{"compound": "1T-HfS2", "space_group": "P-3m1", "system": "sheet, 3 layers", "method": "PBE0@PBE", "calculated smallest valence-to-conduction band gap at the same k-point [eV]": 3.673}
{"compound": "CO4Si", "space_group": "C2221, No. 20", "system": "(110) face, 4.4 Å thick film", "method": "PBEsol", "calculated smallest valence-to-conduction band gap at the same k-point [eV]": 6.376}
{"compound": "GeBi2Te4", "space_group": "R-3m", "method": "HSE03", "calculated smallest valence-to-conduction band gap at the same k-point [eV]": 0.745, "measured": "band gap = 0.18 eV"}
{"compound": "2H-WS2", "space_group": "P63/mmc", "system": "sheet, 1 layer", "method": "HSE06@PBE", "calculated smallest valence-to-conduction band gap at the same k-point [eV]": 2.412, "measured": "bulk WS2 (P63/mmc): smallest direct gap = 1.98 eV (300 K, A exciton transition energy, exciton binding not added)"}
{"compound": "ordered Cd0.75Zn0.25Se0.5Te0.5", "space_group": "P3m1, No. 156", "system": "(11-20) face, 11.1 Å thick film", "method": "PBE0@PBE", "calculated smallest valence-to-conduction band gap at the same k-point [eV]": 2.584}
{"compound": "ordered GaP0.5As0.5", "space_group": "P3m1, No. 156", "system": "(11-20) face, 3.9 Å thick film", "method": "PBE0@PBE", "calculated smallest valence-to-conduction band gap at the same k-point [eV]": 3.299, "measured": "GaP0.5As0.5 (alloy, F-43m): smallest direct gap = 2.04 eV (polycrystal, 1e+17 carriers per cm³, 300 K, electroreflectance)"}
{"compound": "ordered Sb2Se1.5Te1.5", "space_group": "C2/m, No. 12", "system": "(010) face, 4.2 Å thick film", "method": "HSE06", "calculated smallest valence-to-conduction band gap at the same k-point [eV]": 2.106}
{"compound": "BCsNa2O3", "system": "thin film exposing the (100) face, thickness ≈ 9 Å, S substituted for the outermost O", "method": "PBE0@PBE", "calculated smallest valence-to-conduction band gap at the same k-point [eV]": 3.856}
{"compound": "ordered W0.5Mo0.5S1.5Se0.5", "space_group": "Cm, No. 8", "method": "rev-vdW-DF2", "calculated smallest valence-to-conduction band gap at the same k-point [eV]": 1.483}
{"compound": "ordered InTe0.25Se0.25S0.5", "space_group": "Pm, No. 6", "method": "r2SCAN+D4", "calculated smallest valence-to-conduction band gap at the same k-point [eV]": 0.992}
{"compound": "chalcopyrite-type CuN2P", "system": "(110) face, 9.3 Å thick film", "method": "PBE+D3(BJ)", "calculated smallest valence-to-conduction band gap at the same k-point [eV]": 1.672}
{"compound": "InN3Sc2", "space_group": "I4/mmm, No. 139", "system": "(110) face, 4.6 Å thick film", "method": "PBE", "calculated smallest valence-to-conduction band gap at the same k-point [eV]": 0.864}